{"compound": "amorphous InGaZnO4", "system": "In atom (bonded to 6 O; 3.71 Å from the defect) at an O vacancy holding one H (charge +1; as H on metal; the missing O was bonded to 1 In, 1 Ga and 2 Zn; nearest metals Ga at 2.0 Å, Zn at 2.2 Å, Zn at 2.4 Å, In at 3.0 Å and Ga at 3.1 Å)", "method": "r2SCAN", "remark": "such values missed their lab check, which had only other elements; a learned potential made the glass", "QCC C_Q for In-115 [MHz]": -154, "quadrupolar asymmetry": 0.34}
{"compound": "interstitially incorporated Ca in amorphous AlN", "system": "Fermi level at the middle of the band gap", "method": "HSE06 on r2SCAN geometries", "remark": "not checked against measurements; a learned potential made the glass", "energetically favoured charge state [e]": 2}
{"compound": "single Cu adatom on bare CoSi2(111), ending in a Si-Co-Si trilayer", "method": "r2SCAN+rVV10", "shortest distance to an Si atom at the most stable adsorption site [Å]": 2.36, "vertical distance above the outermost atom of the clean surface, at the minimum-energy site [Å]": 0.77, "Bader charge at the most stable site [e]": 0.02, "magnitude of the Hirshfeld atomic spin population N↑ − N↓ of the adatom at the minimum-energy site [Bohr magnetons]": 0.00}
{"compound": "α-AlF3(01-12), five-coordinated site", "system": "reaction Al(TMEDA)* + 3 F* → Al vacancy + AlF3(TMEDA)(g) (TMEDA = tetramethylethylenediamine) at a top Al atom (originally bonded to 5 F), surface area of 1.92 nm² per cell", "method": "r2SCAN+rVV10", "remark": "not checked against measurements", "energy cost of releasing the etch product from the surface into the gas phase [eV]": 6.26}
{"compound": "strontium titanium oxide", "space_group": "Pm-3m, no. 221", "system": "cubic perovskite structure, relaxed shear deformation along [100] on (001)", "method": "r2SCAN", "remark": "in r2SCAN the structure is unstable, or nearly so, even before it's strained", "strain along the plane normal under 1.4% shear [%]": 0.0, "strain along the plane normal under 3.5% shear [%]": 0.0, "strain along the plane normal under 7% shear [%]": 0.2, "strain along the plane normal under 10.5% shear [%]": 0.4, "strain along the plane normal under 14% shear [%]": 0.9, "strain along the plane normal under 17.5% shear [%]": 1.6}
{"compound": "clean NiSi(010) (Pnma setting, b the shortest axis)", "system": "HfCl4 adsorbed on a full inhibitor layer of aniline (bound by aniline → C6H6N* + H*; 2.7 per nm²), less one molecule per cell,, A = 1.13 nm² per cell", "method": "transition-state theory on rev-vdW-DF2//r2SCAN+rVV10", "remark": "not checked against measurements; the slab has a lower form; with estimated vibrations", "Arrhenius E_des for intact molecular desorption at 250 °C [eV]": 1.11, "common logarithm of k_des in s⁻¹ for the molecularly adsorbed species leaving intact at 150 °C": 4.8, "common logarithm of k_des in s⁻¹ for the molecularly adsorbed species leaving intact at 250 °C": 7.3, "common logarithm of k_des in s⁻¹ for the molecularly adsorbed species leaving intact at 350 °C": 9.0}
{"compound": "Mo at the (11-21)[1-100] symmetric tilt grain boundary in hcp Ru", "system": "substituting for Ru 0.7 Å from the boundary plane, one solute atom per 0.84 nm²", "method": "r2SCAN", "remark": "this method missed its lab check", "E_seg relative to a substitutional site in bulk Ru (negative if bound) [eV]": -0.16}
{"compound": "amorphous indium gallium zinc oxide with an atomic ratio of In:Ga:Zn = 3:2:1", "system": "O atom (bonded to 3 In and 1 Zn at 1.94 to 2.41 Å), defect-free, melt-quenched sample 2", "method": "r2SCAN with semicore states", "remark": "such values missed their lab check; a learned potential made the glass", "oxygen-17 quadrupolar coupling C_Q [MHz]": 2.40}
{"compound": "4-atom Ni cluster on α-SiO2(101) (cristobalite) with a surface F density of 4.9 nm⁻²", "system": "most stable configuration found, no reaction with the surface", "method": "r2SCAN+rVV10", "remark": "this method missed its lab check; an atom lies within the surface; includes the cost of raising sunken adatoms to the surface", "binding energy per atom relative to isolated adatoms (positive = bound) [eV]": 1.45}
{"compound": "amorphous indium gallium zinc oxide with an atomic ratio of In:Ga:Zn = 2:1:1", "system": "O atom (bonded to 2 Ga and 1 Zn; to 1 In, 2 Ga and 1 Zn without the defect; 3.77 Å from the defect) at interstitial H (charge +1; as a hydroxyl; nearest metals Ga at 2.3 Å, In at 2.4 Å, Ga at 2.5 Å, Ga at 2.8 Å and In at 3.0 Å)", "method": "LAK on r2SCAN geometries", "remark": "such values missed their lab check; a learned potential made the glass; the sign means little, as η is near 1", "oxygen-17 quadrupolar coupling C_Q [MHz]": -2.87}
{"compound": "SiF(CH3)3/W(110)", "method": "rev-vdW-DF2", "ΔE_ZPE upon adsorption [eV]": 0.01, "net atoms-in-molecules (AIM) charge of the adsorbate [e]": -0.07, "work-function difference between the surface with and without the adsorbate, one adsorbate per 1.14 nm² [eV]": -0.99, "ω_max of the adsorbate (harmonic) [cm⁻¹]": 3024}
{"compound": "β-Si3N4", "space_group": "P63/m", "system": "Ir on Si's site, net spin 2 μB at charge -1 and 1 μB at charge -2", "method": "DD-r2SCAN", "remark": "the spin is unsure", "ε(−/2−) − Ev [eV]": 4.58, "Ec − ε(−/2−) [eV]": 2.38}
{"compound": "Hf0.5Zr0.5O2:Ce (Pca2₁, Ce on 9.38% of cation sites)", "system": "σ = 0, Zr15Hf14Ce3O64 SQS (one configuration), monodomain, direction 1 = longest axis, direction 3 = +P defined from the fluorite structure", "method": "r2SCAN", "remark": "not checked against measurements", "e33 [C/m²]": -1.46, "e31 [C/m²]": -1.80, "e32 [C/m²]": -1.59, "e15 [C/m²]": -0.25, "e24 [C/m²]": 0.67}
{"compound": "SiF4 + Al(CH3)2Cl → SiClF3 + Al(CH3)2F TS (ligand exchange, gas phase)", "system": "step 1 of 2 along the singlet reaction coordinate", "method": "ωB97X-D3(BJ)", "separation of the aluminum and fluorine atoms between which the reaction forms a bond [Å]": 1.87, "Al-F Mayer bond order (bond formed by the reaction)": 0.49}
{"compound": "gas-phase reaction SiHMe(OEt)2 + NH3 → SiMe(NH2)(OEt)2 + H2", "method": "transition-state theory on r2SCAN-D4//PBE0-D3(BJ)", "remark": "not checked against measurements; the barrier from the reactants' complex may be much higher", "log10(k_obs/s⁻¹) under pseudo-first-order conditions, 100 Pa co-reactant, 200 °C": -13.0, "log10(k_obs/s⁻¹) under pseudo-first-order conditions, 100 Pa co-reactant, 300 °C": -10.4, "log10(k_obs/s⁻¹) under pseudo-first-order conditions, 100 Pa co-reactant, 400 °C": -8.6}
{"compound": "bare (111)-oriented copper surface", "system": "ordered monolayer of the carboxylic acid C12H25NO2 (R-COOH → RCOO* + ½ H2, R = 11-aminoundecyl), surface density 5.21 molecules per nm², 2 in each cell", "method": "optB88-vdW on rev-vdW-DF2 geometries", "remark": "this kind of calculation missed its lab check; such changes were mostly too negative; noisy by about 0.05 eV", "ΔΦ [eV]": -0.56}